According to r²SCAN, a neutral silicon monovacancy (V_Si) (next to 3 Ge and 1 Sn) in triclinic Sn2SiGe2 in P1 (supercell size: 30 atoms) has an electronic DOS in a window of about ±0.4 eV centered on the Fermi energy of 0.176 states/eV per atom.
At the vdW-DF level, a neutral magnesium self-interstitial (Mg_i) in rhombohedral MoMg3O6 in R-3 (40-atom supercell, elemental reference states) (remark: doubtful: it includes the strain energy of another functional's geometry) shows an E_f of 0.36 eV.
According to r2SCAN-L, a neutral fluorine monovacancy (V_F) (4-fold site) in tetragonal Li2BF5 in I41/amd (supercell size: 32 atoms) has a net spin magnetic moment per cell of 1 μB and a largest local magnetic moment (spin contribution) of 0.014 μB.
According to HISS+SOC, the orthorhombic CaBaSi (100) surface in Pnma (4.2 Å slab) has an ionization potential of 2.42 eV.
According to optB88-vdW, an antimony dopant on a germanium site (Sb_Ge) (site 3 of 3) in triclinic Sn3Ge3Se2Te4 in P1 (1 in every 6 substituted) has a calculated max. energy gap near EF of 0.376 eV and a calculated HOMO-LUMO gap of 0.000 eV.
At the r²SCAN level, a neutral astatine monovacancy (V_At) (site 2 of 4) in monoclinic CdAt3 in C2 (supercell size: 32 atoms) shows a net spin magnetic moment per cell of 1 μB and a largest local magnetic moment (spin contribution) of 0.170 μB.
At the LDA level, Pt substituting for Al in Mn2CoAl in F-43m (1 in 8) shows a largest local magnetic moment (spin contribution) of 2.919 μB.
According to GGA-PBEsol, AgZn2GaS4 in I-42m has a bulk modulus B0 of 76 GPa.
At the r²SCAN level, the rhombohedral Zn3Mg2S2Te3 (11-20) surface in R3m (6.3 Å slab) shows an ionization potential of 5.82 eV.
At the HSE06+D3 level, a 2D form of monoclinic InSiS3 in C2/m (1 layer thick) (remark: doubtful: this method may have relaxed the cell to another structure than the given one) shows a cleavage energy of 0.20 J/m².
At the HSE12s level, the tetragonal Si4C (110) surface in I41/amd (9.9 Å slab) shows a work function Φ of 4.53 eV.
At the LDA level, a 2D form of orthorhombic boron monoselenide in Fmm2 (1 layer thick) shows a calculated bandgap of 2.60 eV.
At the HSE06 level, a zinc dopant on a ruthenium site (Zn_Ru) in rhombohedral RuLaBa2O6 in R-3 (1 in every 4 substituted) (remark: not the ground state; doubtful) shows a net spin magnetic moment per cell of 8 μB.
According to PBEsol+D3(BJ), a gallium dopant on a germanium site (Ga_Ge) in tetragonal Mg6SrGe2 in P4/mmm (1 in every 8 substituted) (remark: doubtful: it includes the strain energy of another functional's geometry) has a ΔE_sub of 0.29 eV.
According to GGA-PBEsol, a (110)-oriented film of Al2RhNb (about 8 Å thick, orientation given in the ordered crystal's axes, with cobalt in place of the outermost aluminum) has a magnetic moment per atom of 0.09 μB/atom.
At the LDA level, a sheet of As2O3 in C2 (4 layers) shows an EA of 2.59 eV.